formula  symmetry  theory  bulk elastic modulus [GPa]
Ga26 K1 Nb1 O5 Ti9  I4mm, #107  r²SCAN  121